[DFT-HSE06] rhombohedral Sn4AuPd2 (R-3m), (10-11)-oriented surface, 11.2 Å film (remark: doubtful): work function φ = 4.36 eV
[PBEsol+DMFT] MnIr3 (P63/mmc) (remark: not the ground state): maximum long-time d-shell magnetic moment in the paramagnetic phase = 1.663 μ_B, max. instantaneous d moment = 2.631 μ_B, quasiparticle mass renormalization = 2.103
[r2SCAN+rVV10] monoclinic ordered Hf0.5Zr0.5S1.5Se0.5 (C2/m), free-standing 2D crystal, 5 layers: valence band maximum below the vacuum level = 6.38 eV
[BEEF-vdW] monoclinic WO3 (P21/c) (remark: doubtful: it includes the strain energy of another functional's geometry): formation enthalpy = -2.15 eV per atom; vs lab value: formation enthalpy = -201.45 kcal/mol (298 K, yellow form)
[DFT-PBEsol] orthorhombic Rh2LaP2 (Cmme), Y_La, 1 in 6: substitution energy E_sub = 0.18 eV
[DFT-PBEsol] tetragonal InScYN3 (P4/nmm), (100)-oriented surface, 9.9 Å film: conduction band minimum below the vacuum level = 3.43 eV
[r2SCAN+rVV10] cubic Nb4SrLi3O12 (Im-3), V_O^{×}, 40-atom cell, from the pure elements: formation energy E_f = 6.67 eV
[DFT (LDA)] SrCaNH (Imma): incompressibility = 58 GPa
[DFT (LDA)] hexagonal TlNaO2 (P63/mmc), V_Na^{×}, 32-atom cell: total spin moment per cell = 0.998 μ_B, maximum spin magnetic moment on a single atom = 0.103 μ_B
[DFT-PBEsol] rhombohedral ordered Ba0.75Ca0.25Rh2In (R-3m): atomic volume = 24.4 Å³ per atom
[DFT-PBEsol] monoclinic NiPt2La (C2/m), Zr_La (20-fold site), 1 in 9: density of electronic states g(E) within roughly 0.4 eV on either side of the Fermi level = 0.769 states/eV per atom, total spin moment per cell = 0.000 μ_B, maximum spin magnetic moment on a single atom = 0.000 μ_B
[DFT-HSE06] monoclinic Cu7Co (P21/m), (010)-oriented surface, 3.7 Å film: computed E_gap = 0.00 eV
[r2SCAN+SOC] tetragonal Ti3Sb (I4/mcm), (101)-oriented surface, 4.6 Å film: density of electronic states g(E) within roughly 0.2 eV on either side of the Fermi level = 0.941 states/eV per atom
[r2SCAN+rVV10] rhombohedral ordered InP0.875Sb0.125 (R3m), Cu_i^{×}, 48-atom cell, from the pure elements (remark: doubtful: it includes the strain energy of another functional's geometry): formation energy E_f = 1.67 eV
[DFT (LDA)] hexagonal GaCu2Zr (P63/mmc), (10-10)-oriented surface, 7.2 Å film (remark: doubtful: it includes the strain energy of another functional's geometry): surface energy = 2.32 J/m2
[HISS] orthorhombic Al3Co3Ru3ZrHf2 (Imm2): atomic volume = 14.1 Å³ per atom